Computed values

formula  system  method  bond angle Si-O-Si [degrees]
zinc-blende Si0.5Ge0.5  pair made of a vacant germanium site and an interstitial oxygen atom, an ordered alloy, charge 0, C2v symmetry, atom: the defect's O, with 2 Si as neighbours  r²SCAN  153